Simulation summary

TM predicts that Sn substituting for Ti in Ti2C (space group I41/amd) (1 in 16) (remark: doubtful: it includes the strain energy of another functional's geometry) has a substitution energy of 2.13 eV.
GGA-PBEsol gives Ta8Nb2MoW (space group I4/mmm) a volume of 17.2 Å³ per atom.
r2SCAN+SOC predicts that the Zr_Hf defect (site 2 of 2) in HfAs (space group R3m) (1/14 substitution) (remark: doubtful: it includes the strain energy of another functional's geometry) has a substitution energy of -0.45 eV.
r2SCAN+D3(BJ) predicts that the Ir_Si defect in akimotoite (MgSiO3) (1/14 substitution) has a net spin moment of the cell of 1 μB and a largest spin moment on one atom of 0.534 μB.